MgSc (space group R-3m), neutral Mg interstitial, 32-atom cell, Sc-rich | DFT (r2SCAN) (remark: doubtful: it includes the strain energy of another functional's geometry) | formation energy: 2.0 eV
TaMoCN (space group P3m1), Ta-site Ti (next to 6 C), 1 in 8 | DFT (r2SCAN) (remark: doubtful: the cell isn't fully relaxed) | ΔE_sub: -0.5 eV
As (space group Cmce), sheet, 5 layers | r2SCAN+D3(BJ) | theoretical direct band gap: 0.239 eV [experimental value: bulk As (black arsenic, Cmce): band gap 0.3 eV (direct, bulk)]
germanium arsenide, Ge-site Al (site 3 of 3) in a sheet, 8.33% Al | DFT (LDA) | E_vac − E_F: 5.5 eV
B2 ruthenium aluminide (space group Pm3̄m), Al-site Si, 1 in 16 | SevenNet-l3i5 (machine-learned potential) | ΔE_sub: -0.4 eV
GaAlN2 (space group R3m), (11-20) surface, 9.4 Å film | HSE06@PBE | theoretical direct band gap: 3.472 eV
MoSeTe (space group P63mc) | HSE06@PBE | theoretical band-gap energy: 0.9 eV
ScAlCTe (space group R3m), (112̄0) slab, 3.8 Å film | DFT-PBEsol | E_surf: 0.2 J/m²
Al₃GaAs₄ (space group P4̄3m), Ga-site In, 1 in 4 | HSE06@PBE | theoretical maximum bandgap in the neighbourhood of the Fermi energy: 1.903 eV | theoretical E_gap (HOMO-LUMO): 1.903 eV [experimental value: undoped Ga0.25Al0.75As (alloy, F-43m): band gap 2.0 eV (300 K, indirect, Schottky barrier photoresponse)]
AlIn (space group P4/mmm), (101) slab, 10.3 Å film | DFT-PBE | mean density of states in a window of roughly ±0.2 eV centred on E_F: 0.479 states/eV per atom
Co3PtPd8Ni4 (space group R3m) | MACE-MPA-0 (machine-learned potential) | E_form: 0.1 eV atom⁻¹
Mg2Zn3O5 (space group C2/m), (100) surface, 3.4 Å film | DFT-PBE | EA: 4.2 eV
BiSb₃Se₂Te₄ (space group Cm), 2D form, 2 layers | PBE+D3(BJ) | EA: 4.4 eV
Ga₅Al₂As₇ (space group Cm), neutral Ga vacancy defect (site 4 of 5), 42-atom cell | DFT-PBEsol | cell spin magnetic moment: 1 μ_B | maximum spin magnetic moment on a single atom: 0.119 μ_B
Sr₄Sn₂BiSbP₄ (space group I4mm) | PBE+D3(BJ) | mean density of states in a window of roughly ±0.4 eV centred on E_F: 0.259 states/eV per atom | mixing energy relative to Sr₂SnBiP₂ and Sr₂SnSbP₂ in the P4mm structure: 0.439 meV/atom
ruthenium(IV) oxide, (100) slab, about 11 Å thick, with S for the outermost O | RPBE | E_vac − E_F: 5.4 eV